DFT results

Compound  Case  Functional  Remark  Rh 3d5/2 core-electron binding energy (CEBE) from E_F on a scale anchored to one measured line [eV]  Rh 3d5/2 BE shift from the substrate signal [eV]
bare Rh(111)  surface Rh atom (bonded to 9 Rh, and to Cl and Al of the adsorbate; 0.1 Å above the adsorbate-free surface's top heavy atom) beside reacted AlMe2Cl (split into CH3AlCl (on Rh) and CH3 (on Rh)), coverage 1.01 per nm²  RPBE ΔSCF on r2SCAN+rVV10 geometries  its lab check passed, but had no case like this; other products may be lower  306.99  -0.23